DFT-HSE06 run on PtAl₄Si (R3̄m), neutral silicon self-interstitial (Siᵢ), 24 atoms/cell (remark: doubtful) finished: N(E) within ~0.4 eV of EF = 0.213 states/eV per atom
DFT-PBEsol run on Sc4Au2AgGa (R-3m), neutral Ga-on-Ag antisite, 32-atom cell finished: N(E) within ~0.4 eV of EF = 0.875 states/eV per atom
DFT-HSE06 run on Mg2Y3Ag (P4/mmm), neutral Mg vacancy, 24-atom cell finished: N(E) within ~0.4 eV of EF = 0.769 states/eV per atom
DFT-PBEsol run on W2Fe3P (P63/mmc) finished: N(E) within ~0.4 eV of EF = 1.218 states/eV per atom, spin polarization near EF = -25.94 %, G_VRH = 111.0 GPa, Hill Young's modulus EH = 295.6 GPa, c11 = 458.6 GPa, c12 = 268.4 GPa